Formula & Symmetry & Case & Theory & Remark & Result \\
\hline
gaseous InClI2 & - & name: chlorodiiodoindium & binary-encounter-Bethe (BEB) theory on Hartree-Fock orbitals with an ωB97M-V threshold & this method missed its lab check & maximum total EI cross section 16.4 Å² \\
WF$_6$/Ru(10-10), clean surface & - & intact molecule, surface coverage 1.09 nm^-2 & r2SCAN+rVV10 & - & shortest bond from adsorbate W to surface Ru 2.70 angstrom; shortest bond from adsorbate F to surface Ru 2.07 angstrom; largest change in d(W–F) from the free to the adsorbed molecule 0.257 angstrom \\
fluorinated monoclinic ZrO$_2$(001) surface with 7.5 bridging fluorine atoms per square nanometre & - & recoil ejection of O from the surface, 1.07 nm² slab at 0 K, O launched at 12.27 eV along the outward normal from 1.75 Å below the top atom, 3 bonds to substrate Zr, single run & r2SCAN molecular dynamics & - & site-projected magnetic moment of the O (atomic spheres) at 43.21 fs 1.14 Bohr magnetons; site-projected magnetic moment of the O (atomic spheres) at 55.35 fs 1.27 Bohr magnetons; site-projected magnetic moment of the O (atomic spheres) at 67.43 fs 1.35 Bohr magnetons; site-projected magnetic moment of the O (atomic spheres) at 84.11 fs 1.39 Bohr magnetons \\
the aqueous oxidation of the Si-Ge bond of Si(GeH3)2(OH)-GeH3 (a cluster model of SiGe) by H2O2 with NH3 & - & 3 further explicit waters, etchant at 1 mol/L, its parts already together, multistep oxidation & ωB97M-V/C-PCM//B3LYP-D4 & this method missed its lab check; ωB97M-V's barriers for Ge and SiGe are far above those from measured etch rates & effective activation Gibbs energy at 25 °C (maximum rise above the lowest preceding minimum, reactants included) 73.2 kJ mol⁻¹; log10 of the Eyring rate constant per bond (s⁻¹) at 25 °C and 1 M preassociated etchant 0.0 \\
amorphous In-Zn mixed oxide with a molar In-to-Zn ratio of 5:1 & - & O atom (bonded to 4 In; 3.35 Å from the defect) at an O vacancy (charge +2; the missing O was bonded to 3 In; nearest metals In at 2.5 Å, In at 2.6 Å, In at 2.6 Å, In at 3.4 Å and In at 3.4 Å) & LAK on r2SCAN geometries & such values missed their lab check; a learned potential made the glass & ¹⁷O QCC (C_Q) -2.67 MHz \\
uncovered (100) face of Si$_{0.5}$Ge$_{0.5}$, reconstructed into asymmetric dimers with primitive (2×2) periodicity & - & surface Si atom (bonded to 2 Si and Ge, and to N of the adsorbate; 0.6 Å below the adsorbate-free surface's top heavy atom) beside intact adsorbed Hf(NMe2)4, surface coverage 0.82 nm⁻² & HSE06 ΔSCF on r2SCAN+rVV10 geometries & its lab check passed, but had no case like this; one random arrangement of the alloy; a bond of the surface opens & binding energy E$_b$ of the silicon 2p3/2 level with respect to the vacuum level of the surface without adsorbates (calibrated to one measured line) 104.72 eV; XPS chemical shift of Si 2p3/2 from the substrate component 0.50 eV \\
reaction Ru(Me-amd)(CO)2* → Ru(CO)2* + Me-amd* on Al/Ru-terminated RuAl(110) & - & Me-amd: N,N'-dimethylacetamidinate & harmonic transition-state theory on optB88-vdW//rev-vdW-DF2 & the same calculation in rev-vdW-DF2 missed its lab check on barriers; only an estimate, as no saddle converged & 200 °C forward rate constant, log10(k/s⁻¹) 5.4; 300 °C forward rate constant, log10(k/s⁻¹) 6.7; 400 °C forward rate constant, log10(k/s⁻¹) 7.6; log10 of the reverse reaction rate per site in s⁻¹ at unit coverages and 300 °C 7.9 \\
bimolecular gas-phase exchange MoOCl$_4$ + Ga(CH$_3$)$_3$ → MoO(CH$_3$)Cl$_3$ + Ga(CH$_3$)$_2$Cl & - & - & PBE0-D3(BJ)//ωB97X-D3(BJ) & not checked against measurements & enthalpy of activation at 298 K (singlet pathway, from separated reactants) -6.8 kJ mol⁻¹ \\
amorphous 2:1:3 indium-gallium-zinc oxide & - & O atom (bonded to 1 In and 2 Ga at 1.83 to 2.20 Å), defect-free, melt-quenched sample 3 & DFT (r2SCAN) & such values missed their lab check; a learned potential made the glass & ¹⁷O QCC (C_Q) 3.68 MHz; quadrupolar asymmetry parameter η$_Q$ 0.39 \\
bilayer of GaSe-type GaInS2 (S-In-Ga-S from the bottom) on PtSe2 midway between AbC AbbA and AbC BccB stacking & - & bottom-up stacking notation, uppercase anions, strained into a commensurate 1×1 cell & optB86b-vdW & not checked against measurements & electrostatic potential jump from the vacuum below to the vacuum above 371.3 mV \\
ordered Hf$_{0.5}$Zr$_{0.5}$O$_2$ & Pc & pair made of a Mg-on-Hf substitution and a Sr-on-Hf substitution (MgHf–SrHf), polar orthorhombic phase, Hf and Zr in alternate (001) planes, charge -1, spin 1/2, about C1 symmetry, nucleus: Hf with 7 O at 2.05 to 2.27 Å, 4.56 Å from the atom with the most spin & hybrid DFT (HSE06) & this charge is never the stable one & N↑ − N↓ in the atom's Voronoi cell 0.000 electrons \\
Sr,W-codoped polar orthorhombic HfO$_2$ (Pca2₁) with 3.12% Sr and 3.12% W on the cation sites & - & all stresses relaxed to zero, one SQS model Hf$_{30}$SrWO$_{64}$, homogeneous (not domain-wall) switching with polar and spacer layers swapped & HSE06 on r2SCAN+rVV10 geometries & not checked against measurements; may be too low, as this method's own top may lie elsewhere; another path to the same state is lower & ferroelectric switching energy barrier 27.9 meV per formula unit \\
an O vacancy with added H near the interface of amorphous HfO2 on amorphous Al2O3 & - & 0.9 Å into the amorphous HfO2 from interface 1 & DFT (r2SCAN) & one site in one model; a metastable level in HSE06; its depth differs with its charge; the same calculation in HSE06 missed its lab check & (0/-1) charge transition level above the VBM of amorphous HfO$_2$ 3.43 eV \\
beta-Si$_3$N$_4$ & P6$_3$/m & pair made of a Ge-on-Si substitution and a vacant N site (GeSi–VN), lowest-energy configuration for each charge state & hybrid DFT (HSE06) & the supercell may bias an open shell's anisotropy; its two charges lie on unlike sites or axes; it may have changed its form; a charge isn't stable at this strain; not checked against measurements & CTL (0/-1) referenced to the valence band edge, +2% in-plane biaxial strain on (001) 3.017 eV \\
the aqueous cleavage of the Si-O bond of Si(OSiH3)3-OH (a cluster model of SiO2) by OH⁻ with N(CH3)4⁺ & - & 3 further explicit waters, etchant at 1 mol/L, its parts already together, associative path & ωB97M-V/C-PCM//B3LYP-D4 & this method missed its lab check & free energy of the pre-reaction complex with respect to the isolated reactants at 25 °C -30.3 kJ mol⁻¹; ΔG$_{TS1}$ referenced to the separate reactants (Si–O bond making and H transfer, T = 25 °C) 36.9 kJ mol⁻¹; relative Gibbs energy of the intermediate adduct (25 °C, separated reactants taken as zero) -18.2 kJ mol⁻¹; Gibbs free energy ΔG at 25 °C of the second transition state, in which the Si–O bond breaks and H is transferred, referenced to infinitely separated reactants 35.3 kJ mol⁻¹; Gibbs free energy of the product complex relative to the separated reactants at 25 °C -31.0 kJ mol⁻¹ \\
amorphous Ga-Zn mixed oxide with a molar Ga-to-Zn ratio of 2:1 & - & 12 O atoms (those within 4 Å of the defect) at an O vacancy (charge +2; the missing O was bonded to 3 Ga; nearest metals Ga at 2.7 Å, Ga at 2.7 Å, Ga at 3.3 Å, Zn at 3.3 Å and Ga at 3.3 Å) & DFT (r2SCAN) & not checked against measurements; a learned potential made the glass; without the cell's charged background, about 0.2 eV higher per unit of positive charge & average initial-state O 1s BE shift vs. the same atoms in the defect-free cell -0.04 eV \\
CoSi$_2$ & Fm-3m & added Ir atom, occupying a Co site after displacing its Co atom & DFT (r2SCAN) & - & off-site displacement of Ir relative to the nearest Co site of the defect-free lattice 0.08 angstrom \\
AbC BcA parallel bilayer, CdI$_2$-type ZnBr$_2$ on SnSe$_2$ & - & bottom-up stacking notation, uppercase anions, strained into a commensurate 1×1 cell & optB86b-vdW & not checked against measurements & VBM relative to the vacuum level above -5.914 eV; conduction band minimum relative to the top vacuum level -5.279 eV \\
transition state of the gas-phase silylation Ir(cod)Cp + SiH4 → Ir(SiH3)(cod) + CpH & - & singlet path, step 2 of 2; cod: 1,5-cyclooctadiene & ωB97X-D3(BJ) & - & H-C bond distance (bond that forms during the reaction) 1.52 angstrom; Mayer bond order (MBO) of the H–C bond created during the reaction 0.40 \\
Cl interstitial near the amorphous Al$_2$O$_3$/amorphous InGa$_3$Zn$_2$O$_8$ interface & - & in a-InGa$_3$Zn$_2$O$_8$ 1.3 Å from interface 2, nearest neighbours 1 Ga + 1 In + 1 Zn when q = +1, 1 Ga + 1 Zn when q = -1 & TASK & one site in one model; one charge is only metastable; the glass itself may hold the carrier; includes a wider rearrangement of the stack; the defect moves or rebonds away from this site; the same calculation in HSE06 missed its lab check & (0/-1) charge transition level above the VBM of amorphous InGa$_3$Zn$_2$O$_8$ -0.01 eV \\
rutile SnO2 & P42/mnm & Ga on Sn's site next to In on Sn's site, charge -1, spin 1/2, about Cs symmetry, nucleus: Sn with 6 O at 2.04 to 2.07 Å, 4.78 Å from the atom with the most spin & r2SCAN on HSE06 geometries & - & N↑ − N↓ in the atom's Voronoi cell -0.001 electrons \\
reaction TiCpCl3* → Ti(cyclo[CCHCHCHCH])Cl3* + H* on Al-terminated Al3Ti(110) precovered with 2.9 CH3CH(CH2)CH3 per nm² & - & 1.4 nm² surface supercell & r2SCAN+rVV10//rev-vdW-DF2 & the same calculation in rev-vdW-DF2 missed its lab check on clean surfaces' barriers; the layer rearranges into a higher form than its reference, and a lower one may exist; the search may have missed a lower arrangement of the layer; any barrier to entering the layer is left out & transition-state energy referenced to the vapor-phase reactant 0.06 eV \\
B on Si's site with added H near the interface of pseudomorphic Si0.75Ge0.25 on Si(001) & - & d$_{int}$ = 7.6 Å (in Si$_{0.75}$Ge$_{0.25}$, from interface #1) & hybrid DFT (HSE06) & one site in one model; shallow levels aren't counted & charge state stable throughout the band gap of Si$_{0.75}$Ge$_{0.25}$ 0.00 e \\
the gas-phase ligand exchange Mo(CH2CHCH2)Cp(CO)2 + Al(CH3)3 → Mo(CH3)Cp(CO)2 + Al(CH2CHCH2)(CH3)2 & - & - & ωB97M-V on a saddle from the learned potential OrbMol-v2 & not checked against measurements; DFT didn't confirm this saddle & electronic energy of the transition structure in step 1 of the 2-step singlet mechanism referenced to the isolated reactants 114.9 kJ mol⁻¹ \\